First-principles data

According to transition-state theory on HSE06-D3(BJ)//r2SCAN+rVV10, the reaction Si3H8(g) + H* → SiH3* + Si2H6(g) (exchange with a surface group; the molecule's Si atom gives one of its own H atoms to the leaving group, and takes the surface's) at a surface Si atom on H-covered Si(001)-2×1, strained by −1.5% in its plane (2.29 nm² cell) (remark: not checked against measurements; a higher saddle may lie on the way) has a lg(k/s⁻¹), adsorbed state → TS, at 800 °C of 3.8 and a lg(k/s⁻¹), adsorbed state → TS, at 1000 °C of 5.3.